Simulation summary

[r2SCAN + Landauer transport] Ni-decorated Σ3(111)/[1-10] coherent twin GB in fcc-Rh, sitting substitutionally on Rh positions, solute excess counted as 3.2 solute atoms per nm² (remark: this method missed its lab check on pure metals' clean boundaries; what a magnetic solute adds depends strongly on the functional; the functionals differ on the solute's moment; may not be converged): AR_↑ = 0.447 fΩ m², RA_↓ = 0.230 fΩ m²